tetragonal barium silver bismuth sulfide BaAg₂BiS₄ [I-42m] was studied in r2SCAN+rVV10, where its DOS at EF with SOC equals 0.24 per eV per atom.
rhombohedral Ir₃Cu₂ intermetallic [R-3m] was studied in r2SCAN meta-GGA, where its DOS at EF with SOC equals 0.77 per eV per atom and its atomization energy per atom with SOC equals 5.33 eV per atom.
hexagonal In₃Ga₃Sn intermetallic [P6₃/m] was studied in r2SCAN meta-GGA, where its DOS at EF with SOC equals 0.44 per eV per atom.
triclinic Mg₄In₂Sn₃ intermetallic [P-1] was studied in r2SCAN meta-GGA, where its DOS at EF with SOC equals 0.38 per eV per atom.